Q: What does HSE06 give for the Mo_i defect in m-hafnia (total spin moment of 1 μB in the +5 charge state and 2 μB in the +4 charge state) (remark: the spin is unsure; an unsure charge correction; the host also self-traps holes; such energies were too low in their lab check)?
A: The Eem^vert (h⁺ capture, initial q = +4) is 0.36 eV and the optical ionization energy (vertical) for hole detrapping from charge +5 is 2.28 eV.

Q: What does HISS give for the Zr_Al defect in wurtzite aluminum nitride (total spin moment of 0 μB in the +1 charge state and 1 μB in the 0 charge state) (remark: such values missed their lab check)?
A: The vertical PL energy, conduction band electron captured by the defect at q = +1 is 0.72 eV, the vertical excitation energy from the defect level to the CBM, initial charge state 0 is 2.44 eV, the Eem^vert (h⁺ capture, initial q = 0) is 4.18 eV and the optical ionization energy (vertical) for hole detrapping from charge +1 is 5.90 eV.

Task: estimate the HISS result for the Au_Si defect in beta-silicon nitride (P6_3/m) (total spin moment of 1 μB in the 0 charge state and 0 μB in the -1 charge state) (remark: the spin is unsure; such values missed their lab check).
Answer: vertical PL energy, conduction band electron captured by the defect at q = 0 4.34 eV, vertical excitation energy from the defect level to the CBM, initial charge state -1 5.66 eV, Eem^vert (h⁺ capture, initial q = -1) 0.97 eV and optical ionization energy (vertical) for hole detrapping from charge 0 2.28 eV

Q: What does HISS give for the Pd_Si defect in zinc blende SiGe (ordered-alloy cell, N↑ − N↓ equivalent to 0 μB with defect charge 0 and 1 μB with defect charge -1) (remark: the same atoms are lower as another defect; the spin is unsure; such values missed their lab check)?
A: The vertical PL energy, conduction band electron captured by the defect at q = 0 is 0.34 eV, the vertical excitation energy from the defect level to the CBM, initial charge state -1 is 0.68 eV, the Eem^vert (h⁺ capture, initial q = -1) is 0.67 eV and the optical ionization energy (vertical) for hole detrapping from charge 0 is 1.01 eV.